Simulation summary

F replacing O in the Mo(110) / a-SiO2 / Mo(110) stack with 1.8 O atoms per nm² in excess, 3.2 Å from the electrode's outer plane at interface 1, in the amorphous SiO2, at a site bonded to 2 Mo + 1 Si, 8.9×10¹³ per cm² | LAK (remark: one site in one model; the defect moves or rebonds away from this site; includes another atom's leaving its site) | defect-induced gain in Bader electrons of the electrode -0.21 | net Bader charge of the F atom -0.90 e
O interstitial in an O-enriched TaN(001)/a-HfO2/TaN(001) stack (+4.8 O/nm²), separation of 2.2 Å from the electrode's top atomic plane facing interface 1, areal concentration 8.0×10¹³ cm⁻² | GGA-PBEsol (remark: one site in one model) | defect-induced gain in Bader electrons of the electrode -1.02 | net Bader charge of the O atom -1.19 e
Si doping on the Al site in an amorphous Al2O3 capacitor stack with Mo(110) electrodes on both sides, in the a-Al2O3 dielectric, 3.1 Å from the terminating plane of the electrode at interface 1, first shell of 4 O, density per area 8.9×10¹³ cm⁻² | HSE06 (remark: one site in one model) | defect-induced gain in Bader electrons of the electrode 0.37 | net Bader charge of the Si atom 3.30 e
interstitial O in a stack of amorphous Al2O3 between W(110) electrodes with 6.2 more O per nm², 8.6 Å from the electrode's outer plane at interface 1, in the amorphous Al2O3, 8.8×10¹³ per cm² | LAK (remark: one site in one model; unstable Bader basins) | defect-induced gain in Bader electrons of the electrode -1.00 | net Bader charge of the O atom -1.71 e
O vacancy in a stack of monoclinic HfO2(010) sandwiched between TiN(001) electrodes, within the monoclinic HfO2 layer, d = 4.2 Å from the electrode's outermost plane, interface 2, 3 Hf neighbours, 9.4×10¹³ cm^-2 | r²SCAN (remark: one site in one model; includes another atom's leaving its site) | defect-induced gain in Bader electrons of the electrode 1.03 | shortest Hf···Hf distance across the vacancy site 3.28 angstrom
substitutional N on the O site in a W(110)/monoclinic HfO2(010)/W(110) stack with 5.6 excess O atoms per nm², 1.7 angstrom from the electrode's outer atomic plane at interface no. 1, bonding partners 2 Hf and 2 W, 9.4×10¹³ per square centimetre | GGA-PBEsol (remark: one site in one model) | defect-induced gain in Bader electrons of the electrode -0.28 | net Bader charge of the N atom -1.51 e
interstitial fluorine in an m-HfO2(010) stack contacted on both sides by Pt(111) electrodes, separation of 1.9 Å from the electrode's top atomic plane facing interface 1, areal concentration 9.4×10¹³ cm⁻² | LAK (remark: one site in one model; run without spin) | defect-induced gain in Bader electrons of the electrode -0.59 | net Bader charge of the F atom -0.79 e
interstitial H in a stack of orthorhombic Hf0.5Zr0.5O2 between W(001) electrodes with 6.0 more O per nm², separation of 0.9 Å from the electrode's top atomic plane facing interface 2, areal concentration 7.5×10¹³ cm⁻² | LAK (remark: one site in one model) | defect-induced gain in Bader electrons of the electrode -0.39 | net Bader charge of the H atom -0.50 e
Mo on Hf's site in a stack of monoclinic HfO2(010) between Mo(110) electrodes with 5.6 more O per nm², within the monoclinic HfO2 layer, d = 10.5 Å from the electrode's outermost plane, interface 2, 7 O neighbours, 9.4×10¹³ cm^-2 | LAK (remark: one site in one model; another charge is nearly as low; a level is partly filled, so the charge isn't a whole one) | defect-induced gain in Bader electrons of the electrode -0.35 | net Bader charge of the Mo atom 2.02 e
N_O in the TiN(001)/m-ZrO2(010)/TiN(001) stack, 3.4 Å from the electrode's outer plane at interface 1, in the monoclinic ZrO2, at a site bonded to 1 Ti + 2 Zr, 9.2×10¹³ per cm² | GGA-PBEsol (remark: one site in one model; the defect moves or rebonds away from this site) | defect-induced gain in Bader electrons of the electrode -0.30 | net Bader charge of the N atom -1.59 e
Al replacing Hf in the Ti3AlC(001) / a-HfO2 / Ti3AlC(001) stack, 2.9 angstrom from the electrode's outer atomic plane at interface no. 1, bonding partners 1 Al and 5 O, 7.2×10¹³ per square centimetre | r²SCAN (remark: one site in one model) | defect-induced gain in Bader electrons of the electrode -0.66 | shortest bond length of the Al atom, to O 1.74 angstrom | net Bader charge of the Al atom 2.58 e
N on O's site in a stack of amorphous HfO2 between Ru(0001) electrodes, 1.4 Å from the electrode's outer plane at interface 1, at a site bonded to 3 Hf + 1 Ru, 10.5×10¹³ per cm² | GGA-PBEsol (remark: one site in one model; the defect moves or rebonds away from this site) | defect-induced gain in Bader electrons of the electrode -0.14 | net Bader charge of the N atom -1.26 e
an O vacancy in a stack of amorphous SiO2 between TiN(001) electrodes with 1.7 more O per nm², 2.0 Å from the electrode's outer plane at interface 1, at a site bonded to 2 Si + 1 Ti, 8.6×10¹³ per cm² | r²SCAN (remark: one site in one model) | defect-induced gain in Bader electrons of the electrode 0.04 | shortest Si···Si distance across the vacancy site 2.57 angstrom
O vacancy in a stack of orthorhombic Hf0.5Zr0.5O2 between TiN(111) electrodes, orthorhombic Hf0.5Zr0.5O2 side of interface 1, 4.4 Å from the outer electrode plane, site with 2 Hf and 1 Zr nearest neighbors, sheet density 6.3×10¹³ cm⁻² | r²SCAN (remark: one site in one model; unstable Bader basins) | defect-induced gain in Bader electrons of the electrode 0.20